Simulation summary

DFT-r2SCAN run on intermetallic HfFe6Zn6 [Immm] finished: resistivity–mean free path product along the worst axis = 20.2 ×10⁻¹⁶ Ω m², spin polarization of the current = 73 %
r2SCAN+rVV10 run on Sn3P4 (tin phosphide) [R-3m] finished: resistivity–mean free path product along the worst axis = 45.2 ×10⁻¹⁶ Ω m²
r2SCAN+rVV10 run on Ca2IrSi [R3m] finished: resistivity–mean free path product along the worst axis = 26.8 ×10⁻¹⁶ Ω m²
DFT-r2SCAN run on intermetallic HfRh3Al2 [P4/mmm] finished: resistivity–mean free path product along the worst axis = 15.8 ×10⁻¹⁶ Ω m²